DFT results

With DFT (LDA), we obtain for perovskite CaTiO3:La,Al (6 La_Ca + 6 Al_Ti per 8 f.u.) (one quasi-random cell, stress-free) (remark: not checked against measurements) an energy relative to 0.25 perovskite CaTiO3 + 0.75 perovskite LaAlO3 of 64.5 meV per formula unit.